| Compound | Symmetry | Method | Remark | V/N [Å^3/atom] |
|---|---|---|---|---|
| WRuO4 | Cmmm | SevenNet-l3i5 (machine-learned potential) | doubtful: it relaxed to a cell whose proportions differ from the given one's by over 8% | 11.5 |
| Y2ScGaC2O2 | No. 10 | GGA-PBEsol | - | 14.4 |